Calculated properties

S1 Sb2 Se3 (Cm, no. 8) by HSE06+D3(BJ) => enthalpy of formation -0.25 eV atom⁻¹
Ag1 La1 Pt2 Tl2 (Cccm, no. 66) by r2SCAN => enthalpy of formation -0.28 eV atom⁻¹
Ag1 H2 I4 Rb1 (I222, no. 23) by MACE-MPA-0 (machine-learned potential) => enthalpy of formation -0.59 eV atom⁻¹
AgMgInS3 (Cm) by r2SCAN => enthalpy of formation -0.94 eV atom⁻¹
Cl1 Te1 (C2/m, no. 12) by rev-vdW-DF2 (remark: doubtful: it includes the strain energy of another functional's geometry) => enthalpy of formation -0.46 eV atom⁻¹
In2Al2As3Sb (Pmm2) by PBEsol => enthalpy of formation -0.23 eV atom⁻¹
Cu4 Pt1 Ta1 (F4̄3m, no. 216) by HSE06 (remark: doubtful: it includes the strain energy of another functional's geometry) => enthalpy of formation -0.18 eV atom⁻¹
Al1 Au1 S2 (I4̄2d, no. 122) by HSE06 => enthalpy of formation -0.71 eV atom⁻¹